Computed values

At the LC-ωPBE-D3(BJ)/SMD//B3LYP-D4 level, the aqueous reaction NH2OH + H16Si10 (SMILES [SiH2]1[SiH]2[SiH2][SiH]3[SiH2][SiH]1[SiH2][SiH]([SiH2]2)[SiH2]3) → H17NOSi10 (SMILES NO[SiH]1[SiH]2[SiH2][SiH]3[SiH2][SiH]([SiH2]2)[SiH2][SiH]1[SiH2]3) + H2 (undissociated solutes at 1 mol L⁻¹ in pure water, no explicit solvent molecules) (remark: checked against only a few measurements) shows a reaction free energy at 25 °C of -34.2 kJ/mol.

At the DLPNO-CCSD(T)/CBS//B3LYP-D4 plus ωB97M-V/SMD solvation level, the aq. reaction producing SiF(CH3)2(CH2Cl) + SiH3(OH) from Si(CH3)2(CH2Cl)(OSiH3) + HF (undissociated solutes at 1 mol L⁻¹ in pure water, no explicit solvent molecules) (remark: checked against only a few measurements; the continuum hydrates HF too weakly) shows a reaction free energy at 25 °C of -28.6 kJ/mol.

At the r2SCAN-D4/SMD//B3LYP-D4 level, the reaction HF + Si(OH)3(Si(GeH3)(SiH3)2) → SiF(OH)3 + SiH(GeH3)(SiH3)2 in aqueous solution (undissociated solutes at 1 mol L⁻¹ in pure water, no explicit solvent molecules) (remark: checked against only a few measurements; the continuum hydrates HF too weakly) shows a reaction free energy at 25 °C of -146.7 kJ/mol.

At the ωB97M-V/C-PCM//B3LYP-D4 level, the reaction HF + Al(NH2)2(NH3)(NHAl(NH2)2(NH3)) → AlF(NH2)2(NH3) + Al(NH2)3(NH3) in aqueous solution (undissociated solutes at 1 mol L⁻¹ in pure water, no explicit solvent molecules) (remark: checked against only a few measurements) shows a reaction free energy at 25 °C of -116.4 kJ/mol.

According to PBE0-D3(BJ)/SMD//B3LYP-D4, the aqueous reaction CH3C(O)OOH + GeF(OH)(SiH3)2 → CH3COOH + GeF(OH)(SiH3)(OSiH3) (undissociated molecules at 1 mol/L in pure water, no explicit solvent) (remark: checked against only a few measurements) has a reaction free energy at 25 °C of -434.5 kJ/mol.

At the PBE0-D3(BJ)/SMD//B3LYP-D4 level, the aq. reaction producing SiF2(OH)(OCH3) + H2O from SiF2(OH)(CH3) + H2O2 (undissociated solutes at 1 mol L⁻¹ in pure water, no explicit solvent molecules) (remark: checked against only a few measurements) shows a reaction free energy at 25 °C of -308.8 kJ/mol.

According to r2SCAN-D4/SMD//B3LYP-D4, the aq. reaction producing SiF4 + Sn(OH)4 from HF + Sn(OH)3(OSiF3) (undissociated solutes at 1 mol L⁻¹ in pure water, no explicit solvent molecules) (remark: checked against only a few measurements; the continuum hydrates HF too weakly) has a reaction free energy at 25 °C of -16.0 kJ/mol.

At the r2SCAN-D4/SMD//B3LYP-D4 level, the reaction SiF3(Si(GeH3)(SiH3)2) + H2O → SiF3(OH) + SiH(GeH3)(SiH3)2 in aqueous solution (undissociated solutes at 1 mol L⁻¹ in pure water, no explicit solvent molecules) (remark: checked against only a few measurements) shows a reaction free energy at 25 °C of -102.7 kJ/mol.

At the LC-ωPBE-D3(BJ)/SMD//B3LYP-D4 level, the aqueous reaction Si(OH)2(CH3)(OSiH3) + H2O2 → Si(OH)2(OCH3)(OSiH3) + H2O (undissociated molecules at 1 mol/L in pure water, no explicit solvent) (remark: checked against only a few measurements) shows a reaction free energy at 25 °C of -326.1 kJ/mol.

At the r2SCAN-D4/SMD//B3LYP-D4 level, the aq. reaction producing SiH3(OH) + HfCl(OH)(OSiH3)2 from HCl + Hf(OH)(OSiH3)3 (undissociated solutes at 1 mol L⁻¹ in pure water, no explicit solvent molecules) (remark: checked against only a few measurements) shows a reaction free energy at 25 °C of -21.2 kJ/mol.

According to r2SCAN-D4/SMD//B3LYP-D4, the aq. reaction producing H2O + SiF(OH)2(OCH2SiH3) from H2O2 + SiF(OH)2(CH2SiH3) (undissociated solutes at 1 mol L⁻¹ in pure water, no explicit solvent molecules) (remark: checked against only a few measurements) has a reaction free energy at 25 °C of -296.7 kJ/mol.

According to PBE0-D3(BJ)/SMD//B3LYP-D4, the aq. reaction producing HCl + SiH(OH)(GeH3)(OGeH3) from HOCl + SiH(OH)(GeH3)2 (undissociated solutes at 1 mol L⁻¹ in pure water, no explicit solvent molecules) (remark: checked against only a few measurements) has a reaction free energy at 25 °C of -349.8 kJ/mol.

According to DLPNO-CCSD(T)/CBS//B3LYP-D4 plus ωB97M-V/SMD solvation, the aq. reaction producing SiH3(NH2) + SiH(OH)2(OOH) from H2O2 + SiH(OH)2(NHSiH3) (undissociated solutes at 1 mol L⁻¹ in pure water, no explicit solvent molecules) (remark: checked against only a few measurements) has a reaction free energy at 25 °C of -13.3 kJ/mol.

At the LC-ωPBE-D3(BJ)/SMD//B3LYP-D4 level, the aqueous process yielding SiF3(OP(O)(OH)2) + Sn(OH)4 from H3PO4 + Sn(OH)3(OSiF3) (undissociated solutes at 1 mol L⁻¹ in pure water, no explicit solvent molecules) (remark: checked against only a few measurements) shows a reaction free energy at 25 °C of 26.6 kJ/mol.

According to PBE0-D3(BJ)/SMD//B3LYP-D4, the reaction H2O + Si(OH)3(Si(SiH3)3) → Si(OH)4 + SiH(SiH3)3 in aqueous solution (undissociated solutes at 1 mol L⁻¹ in pure water, no explicit solvent molecules) (remark: checked against only a few measurements) has a reaction free energy at 25 °C of -93.4 kJ/mol.

At the ωB97M-V/SMD//B3LYP-D4 level, the aq. reaction producing P(O)(OH)2(OGeOH) + Ge(OH)2 from H3PO4 + Ge(OH)(OGeOH) (undissociated solutes at 1 mol L⁻¹ in pure water, no explicit solvent molecules) (remark: checked against only a few measurements) shows a reaction free energy at 25 °C of -16.8 kJ/mol and an electronic reaction energy of -21.6 kJ/mol.